DFT results

Compound	Symmetry	Case	Theory	Result
LaIr₂In₂ (100)	I4/mmm	4.3 Å thick film	HSEsol+SOC	DOS within ~0.2 eV of E_F 0.438 states/eV per atom
NiRu₈	I4/mmm	-	PET-OMat-S (machine-learned potential)	K_0 277 GPa
SrPd₄In₆ (100)	I4̄2m	10.5 Å thick film	PET-OMat-S (machine-learned potential)	surface energy σ 1.0 J/m2
NiSn3	P63/m	(0001) surface, 7.9 Å film	r²SCAN	average nearest-neighbour interatomic distance 2.625 angstrom; slab thickness between the outermost nuclei 6.038 angstrom; shortest interatomic distance d_min 2.555 angstrom